1. Cd₂Hg₅Te₇ (space group I4̄m2), Vac_Hg (q = 0) center (site 3 of 3), 28 atoms per supercell, pure elements as reference: r2SCAN E_f 1.80 eV
2. TiV₂NbO₈ (space group Pm): WC near-Fermi-level density of states (DOS, window half-width ≈ 0.4 eV) 0.343 states/eV per atom, spin polarization near the Fermi level 53.31 %, maximum local spin moment 1.305 μB